Q: What does r²SCAN give for the (100) surface plane of YCu₄Au [#216] (half a plane of Au termination above 2 Cu)?
A: The work function φ is 4.4 eV.

Q: What does r²SCAN give for the (010) surface plane of delta-FeAl₃Si₂ [#60] (Si termination above Al)?
A: The work function φ is 4.3 eV.